DFT results

- MgO [Fm-3m], Ni on Mg's site, charge 0, spin 1, about Oh symmetry, nucleus: Mg with 6 O at 2.10 Å, 4.21 Å from the atom with the most spin, mean of 6 alike: PBEsol on HSE06 geometries quadrupole coupling eQVzz/h of ²⁵Mg 0.61 MHz, net spin on the atom (in its Voronoi cell) 0.006 electrons
- monoclinic HfO₂ [P2₁/c, monoclinic], S–Mg defect pair (S_{O}–Mg_{Hf}), charge +1, spin 1/2, on the O site with 3 Hf at a mean 2.08 Å, about C1 symmetry, nucleus: Mg with 6 O at 2.00 to 2.47 Å and 1 S at 2.43 Å, part of the defect, 2.43 Å from the atom with the most spin: PBEsol on HSE06 geometries (remark: this charge is never the stable one; the sign means little, as η is near 1) quadrupole coupling eQVzz/h of ²⁵Mg -7.46 MHz
- θ-Al₂O₃ [C2/m, monoclinic], Mg–Mg defect pair (Mg_{Al}–Mg_{Al}), charge +1, spin 3/2, on the Al site with 4 O at a mean 1.77 Å and the Al site with 6 O at a mean 1.93 Å, about C1 symmetry, nucleus: Mg with 6 O at 1.96 to 2.12 Å, part of the defect, 2.06 Å from the atom with the most spin: PBEsol on HSE06 geometries quadrupole coupling eQVzz/h of ²⁵Mg 5.46 MHz, net spin on the atom (in its Voronoi cell) -0.003 electrons